Computed values

Compound	Space group	Case	Theory	Remark	Result
Hf1 N2 Ti3	#38	Sn(Ti) defect (site 2 of 2), 16.7% Sn substitution	r2SCAN	-	lattice constant a 3.091 Å; lattice constant b 6.895 Å; lattice constant c 7.690 Å; mean distance from the doped site to its 3 nearest neighbours 2.438 Å; change in volume per atom 4.046 %
Al1 Hg1 In1 Te4	#5	-	PBEsol	-	volume 32.7 Å³/atom
ThRh2Si2	I4/mmm	(100) surface, 8.1 Å film	r2SCAN+SOC	doubtful: it includes the strain energy of another functional's geometry	surface energy 1.86 J/m2
GeSiO4	Cmmm	neutral Ge vacancy, under +1.6% of biaxial strain in the (001) plane ({001} on the underlying tetragonal axes), 24-atom cell, from the pure elements	PBEsol	doubtful: it includes the strain energy of another functional's geometry	defect formation energy 10.78 eV